Y3ZrAl8 [R3m, no. 160] by r²SCAN (remark: metallic, and in good metals electrons carry most of the heat) -> bulk over shear modulus 1.20, longitudinal sound speed 6.95 km/s, transverse sound speed 4.37 km/s, mean sound speed 4.81 km/s, Debye temperature 532 K, minimum lattice thermal conductivity 1.2 W/(m K)
ZnMnSe2 [R3m, no. 160] by HSE -> calculated band gap 2.40 eV